Computed values

Q: What does LDA (VWN) give for CoFe<sub>2</sub> [Fmmm]?
A: The net magnetization is 2.2 μ_B/atom.

Task: estimate the DFT-PBEsol result for Pb2SbVO6 [Amm2] (+2% uniaxial strain along [010], other dimensions held).
Answer: net magnetization 0.1 μ_B/atom

Q: What does PBE+U give for Fe<sub>4</sub>MgCaO<sub>8</sub> [R3m]?
A: The net magnetization is 0.7 μ_B/atom.

Q: What does DFT-PBEsol give for V<sub>6</sub>O<sub>7</sub>F<sub>5</sub> [Amm2] (ordered Amm2 structure with 43% unlike-atom pairs)?
A: The net magnetization is 0.6 μ_B/atom.

Q: What does PBE+U give for Al<sub>3</sub>CrO<sub>6</sub> [R3] (at 3 gigapascals)?
A: The net magnetization is 0.3 μ_B/atom.

Task: estimate the LAK result for Sn<sub>2</sub>FeNaO<sub>6</sub> [C2/c] (under biaxial strain of +1.6% in the (001) plane, other dimensions fixed) (remark: not the ground state).
Answer: net magnetization 0.5 μ_B/atom

Task: estimate the DFT-PBEsol result for NiPd [R-3m].
Answer: net magnetization 0.5 μ_B/atom

Task: estimate the DFT-PBE result for BaCaFeNbO<sub>6</sub> [F-43m] (on the lattice of SrCaFeNbO6) (remark: doubtful).
Answer: net magnetization 0.3 μ_B/atom

Q: What does DFT-PBEsol give for MnBaSb<sub>2</sub> [I4/mmm] (under uniaxial strain of +1% in the [110] direction)?
A: The net magnetization is 0.0 μ_B/atom.

Q: What does DFT-PBE give for GdSb [I4/mmm]?
A: The net magnetization is 0.0 μ_B/atom.

Task: estimate the DFT-PBEsol result for VHfO<sub>4</sub> [Cm].
Answer: net magnetization 0.2 μ_B/atom

Q: What does PBE0 give for NiSr<sub>2</sub>TeO<sub>6</sub> [I4/m] (remark: not the ground state)?
A: The net magnetization is 0.2 μ_B/atom.